Li2MgGeSe4 (space group I-4, tetragonal) was studied in HSEsol, where its net spin moment equals 0.00 μB per atom.

Within HSEsol, Cs2AgGaBr6 (space group I-42m, tetragonal) is found to have a net spin moment of 0.00 μB per atom.